Relaxed structures from a DFT study of Ag on Hf's site in HfO2 (P21/c)

They can include metastable forms, forms that only their symmetry keeps from distorting, and reference structures, such as a clean host or a free molecule. Many lattices were held, and may come from another functional. Learned potentials proposed many of the starting structures, and made any amorphous part.

A supercell with the defect (1 Ag, 47 Hf and 96 O atoms, charge +2, net moment 3 μB), relaxed in HSE06:
144
Lattice="-4.2489 10.3633 -5.2169 4.2489 10.3633 5.2169 11.0918 -5.1816 -5.2374" pbc="T T T"
Ag 7.779 5.225 -8.663
O 6.201 6.45 -8.035
O 6.6 3.752 -7.672
O 6.617 9.009 -7.729
O 8.487 11.221 -7.058
O 8.475 0.841 -7.018
O 3.37 6.062 -7.041
O 8.509 6.073 -7.046
Hf 5.044 4.951 -6.74
Hf 5.07 10.164 -6.75
Hf 7.319 2.336 -6.265
Hf 2.198 7.569 -6.32
Hf 7.282 7.599 -6.303
O 9.07 -1.767 -6.049
O 3.894 3.459 -6.01
O 9.021 3.473 -6.036
O -1.202 8.642 -6.014
O 3.916 8.646 -6.04
O 9.012 8.646 -6.029
O 10.699 -3.774 -5.531
O 5.738 6.448 -5.382
O 10.862 11.657 -5.352
O 5.735 1.248 -5.321
O 10.856 1.243 -5.349
O 10.852 6.432 -5.349
O 0.621 6.453 -5.338
O 0.602 11.637 -5.319
O 5.737 11.619 -5.342
O 6.207 3.922 -5.102
O 1.111 9.117 -5.118
O 6.225 9.104 -5.119
O 8.061 6.876 -4.471
O -2.221 12.05 -4.465
O 8.053 1.718 -4.405
O 2.937 6.906 -4.437
O 2.921 12.096 -4.417
O 8.05 12.074 -4.438
Hf -0.441 7.952 -4.165
Hf 9.726 -2.348 -4.128
Hf 4.646 2.802 -4.13
Hf 9.77 2.804 -4.141
Hf 4.649 7.991 -4.146
Hf 9.76 7.991 -4.149
Hf -0.352 13.212 -4.12
Hf 4.653 13.172 -4.143
Hf 9.744 13.172 -4.145
Hf 6.85 0.215 -3.694
Hf 11.988 0.206 -3.714
Hf 1.773 5.406 -3.717
Hf 6.88 5.39 -3.713
Hf 11.98 5.399 -3.713
Hf 1.769 10.58 -3.698
Hf 6.871 10.58 -3.694
Hf 11.978 10.581 -3.706
Hf 6.865 15.758 -3.709
O 8.58 -0.849 -3.433
O 3.47 4.303 -3.409
O 8.594 4.305 -3.423
O -1.558 9.52 -3.396
O 3.476 9.494 -3.423
O 8.58 9.475 -3.413
O 3.484 14.687 -3.417
O 8.571 14.657 -3.409
O 5.311 6.512 -2.751
O 5.294 1.336 -2.713
O 10.429 1.325 -2.737
O 0.198 6.509 -2.727
O 10.419 6.516 -2.739
O 0.195 11.713 -2.718
O 5.302 11.696 -2.731
O 10.416 11.686 -2.729
O 5.31 16.884 -2.729
O 5.783 -1.327 -2.509
O 5.785 3.848 -2.498
O 10.904 3.84 -2.517
O 0.677 3.872 -2.533
O 0.662 9.022 -2.506
O 5.781 9.028 -2.504
O 10.906 9.026 -2.514
O 0.683 14.223 -2.507
O 5.786 14.209 -2.509
O 7.604 0.869 -1.81
O 2.509 6.048 -1.829
O 12.719 6.04 -1.834
O 7.621 6.062 -1.831
O 2.487 11.219 -1.803
O 7.617 11.24 -1.818
O 2.504 16.433 -1.804
O 2.487 0.885 -1.742
Hf 4.222 -0.212 -1.518
Hf -0.892 4.978 -1.536
Hf 4.234 4.983 -1.546
Hf 9.331 4.964 -1.54
Hf -0.827 10.122 -1.489
Hf 4.216 10.145 -1.53
Hf 9.331 10.147 -1.539
Hf -0.892 15.332 -1.522
Hf 4.231 15.33 -1.542
Hf 1.346 2.464 -1.193
Hf 6.449 2.379 -1.095
Hf 11.549 2.363 -1.103
Hf 1.342 7.535 -1.087
Hf 6.453 7.563 -1.102
Hf 11.537 7.55 -1.102
Hf 1.333 12.739 -1.084
Hf 6.431 12.732 -1.091
Hf 1.35 17.917 -1.084
O 13.298 3.426 -0.833
O 3.06 3.469 -0.785
O 8.158 3.462 -0.811
O 3.046 8.63 -0.809
O 8.157 8.655 -0.799
O 3.04 13.829 -0.821
O 4.888 6.445 -0.13
O 9.985 6.438 -0.129
O 4.867 11.62 -0.125
O 0.271 3.902 0.113
O 5.37 3.943 0.115
O 10.474 3.921 0.093
O 0.254 9.094 0.111
O 5.35 9.113 0.118
O 10.477 9.104 0.095
O 0.226 14.304 0.107
O 5.348 14.3 0.09
O 0.184 19.654 0.182
O 2.09 6.856 0.784
O 7.188 6.919 0.794
O 12.286 6.91 0.793
O 2.062 12.09 0.799
O 7.165 12.083 0.817
O 2.049 17.303 0.825
Hf 3.794 7.97 1.068
Hf 8.902 7.998 1.075
Hf 3.775 13.179 1.051
Hf 6.033 5.424 1.518
Hf 6.002 10.571 1.518
O 2.572 4.204 1.825
O 2.605 9.476 1.79
O 7.718 9.504 1.823
O 2.614 14.69 1.796
O 4.439 6.5 2.484
O 4.447 11.716 2.472
O 4.913 9.017 2.74
Hf 3.32 10.109 3.646
